First-principles data

| Crystal | Symmetry | Method | Formation energy [eV/atom] |
|---|---|---|---|
| Ho<sub>3</sub>MnNi<sub>4</sub>Sb<sub>4</sub> | P-43m, No. 215 | r2SCAN | -0.80 |
| In<sub>3</sub>S<sub>4</sub> | Fd-3m, No. 227 | r2SCAN | -0.68 |
| BaPt<sub>2</sub>Au | P6<sub>3</sub>/mmc, No. 194 | r2SCAN | -0.64 |
| Zr4TeO11 | P-1 | HSE06 | -2.85 |
| V<sub>3</sub>GaB<sub>8</sub> | P-6m2, No. 187 | r2SCAN | -0.50 |
| LaCuAsO | P4/nmm, No. 129 | r2SCAN | -1.94 |
| Hg3TaF6 | C2/m | r²SCAN+rVV10 | -2.43 |
| Ba12Hf6Zr5TiO36 | P4/mmm | r2SCAN | -3.61 |
| Rb<sub>12</sub>Ag<sub>3</sub>O<sub>5</sub> | P-3m1, No. 164 | r²SCAN+rVV10 | -0.79 |
| AgInAlOF5 | Imma | r²SCAN+rVV10 | -2.73 |
| BaAlGe | P-6m2, No. 187 | r²SCAN+rVV10 | -0.59 |
| Al<sub>6</sub>N<sub>5</sub> | P3m1, No. 156 | r2SCAN | -1.36 |